When TiPdPtGa intermetallic [#216] (in the TiPdNiGa lattice) is calculated with PBEsol, the electronic density of states near the Fermi level (within about 0.2 eV) is 0.731 states/eV per atom and the average v_F is 3.213 10⁵ m/s. We ran r2SCAN on Mg₂YSi₂ (magnesium yttrium silicide) [#123] and found that its electronic density of states near the Fermi level (within about 0.2 eV) is 0.314 states/eV per atom. We ran r2SCAN on Ta₂CuRuNi₂Ga₂ [#21] and found that its electronic density of states near the Fermi level (within about 0.2 eV) is 0.459 states/eV per atom, its VRH shear modulus G is 61.74 GPa, its isotropic Young's modulus in the Voigt–Reuss–Hill (VRH) scheme is 168.6 GPa, its Poisson's ratio (Voigt–Reuss–Hill average) is 0.365, its polycrystalline longitudinal sound velocity is 4.951 km s⁻¹ and its transverse sound velocity v_t of the polycrystalline aggregate is 2.281 km s⁻¹. We ran AM05 on CaNiCu₂ intermetallic [#160] and found that its electronic density of states near the Fermi level (within about 0.2 eV) is 0.451 states/eV per atom and its average v_F is 5.570 10⁵ m/s. We ran LAK on Y3N2 [R-3m] and found that its electronic density of states near the Fermi level (within about 0.2 eV) is 0.557 states/eV per atom. When Lu₂AgSn intermetallic [#225] (in the Y₂AgSn lattice) is calculated with rev-vdW-DF2, the electronic density of states near the Fermi level (within about 0.2 eV) is 1.008 states/eV per atom and the average v_F is 3.355 10⁵ m/s. We ran AM05 on MgZrIrNi [F-43m] and found that its electronic density of states near the Fermi level (within about 0.2 eV) is 0.607 states/eV per atom and its average v_F is 4.840 10⁵ m/s. We ran LDA on rocksalt zirconium(III) nitride ((110) in-plane biaxial strain of +1.6%) and found that its electronic density of states near the Fermi level (within about 0.2 eV) is 0.323 states/eV per atom, its average v_F is 10.22 10⁵ m/s, its energy relative to the unstrained structure is 8.991 meV atom⁻¹ and its direction-averaged in-plane stress σ_ip (positive for tension) is 7.953 GPa.